Simulation summary

We ran MEAM (force field) on the (110) face of CoTi in Pm-3m (8.3-Å-thick slab) and found that its E_surf is 2.69 J/m^2.

We ran PBE on the (010) face of ordered PbS0.6Se0.4 in Immm (6.1-Å-thick slab) and found that its electron affinity (EA) is 3.02 eV.

We ran PBE on the (11-20) surface of CoCu in R-3m (8.6 Å film) and found that its net magnetization is 0.81 μB/atom.

When Pt2Pd2AlZn3 in Fmm2 is calculated with PBE (remark: doubtful: it includes the strain energy of another functional's geometry), the enthalpy of mixing ΔH_mix from the Pmmm end members PtPdZn2 and PtPdAl2 is -17.85 meV/atom.

We ran rev-vdW-DF2 on a sheet of GeBiSbTe4 in R3m (2 layers) and found that its mean nearest-neighbour (NN) spacing is 3.007 angstrom, its thickness t measured between outermost atomic centres is 25.11 angstrom and its average layer spacing d_avg is 13.95 angstrom.

We ran PBE+D3(BJ) on a two-dimensional structure of ScNbSe4 in P2/m (2L) and found that its mean nearest-neighbour (NN) spacing is 2.594 angstrom, its thickness t measured between outermost atomic centres is 9.185 angstrom and its average layer spacing d_avg is 5.978 angstrom.

We ran MACE-MPA-0 (machine-learned potential) on the P_S defect in NaCl-type strontium sulphide (on 1 of 27 sublattice sites) and found that its ΔE_sub is 2.34 eV.

When Pb2SnS3 in P2_1/m is calculated with optB86b-vdW, the computed bandgap energy is 0.26 eV.

We ran PBE on the (100) face of LiSc2Ga2 in P4/mbm (6.9-Å-thick slab) and found that its E_surf is 1.36 J/m^2.

When the (100) face of ordered Ta0.25Nb0.75S2 in Cmmm (4.2-Å-thick slab) is calculated with r²SCAN, the work function φ is 5.47 eV.

We ran PBE on a (001) film of HfGe2 (about 9 Å thick, with Zr for the outermost Hf) and found that its work function φ is 4.03 eV.

We ran r²SCAN on the (100) face of GeSi2C2Sn in I-4m2 (7.0-Å-thick slab) and found that its density of electronic states g(E) within roughly 0.2 eV on either side of the Fermi level is 0.229 states/eV per atom.

When the V_Si[0] defect (site 3 of 9) in ordered Sn0.1Si0.9 in Cm (Sn-rich environment, 30 atoms per supercell) is calculated with PBEsol (remark: doubtful: it includes the strain energy of another functional's geometry), the energy of formation is 1.99 eV.

When the V_F[0] defect in α-aluminium fluoride (supercell size: 32 atoms) is calculated with PBEsol, the mean outward NN displacement Δr around the defect is -0.032 angstrom and the maximum host-atom displacement is 0.068 angstrom.

When BaPbNb2O6 in P4/mmm is calculated with revTPSS, the density of electronic states g(E) within roughly 0.4 eV on either side of the Fermi level is 0.279 states/eV per atom.

When NiPdMn2 in I4/mmm is calculated with PBEsol (remark: not the ground state), the density of electronic states g(E) within roughly 0.4 eV on either side of the Fermi level is 0.614 states/eV per atom, the DOS spin polarization near E_F is -29.91 %, the highest zone-center phonon frequency of the computed cell is 245.9 cm⁻¹, the maximum local spin moment is 3.668 Bohr magnetons, the unscreened plasma energy averaged over polarisation directions is 5.811 eV and the intraband plasma frequency ω_p (E ∥ ab) is 5.213 eV.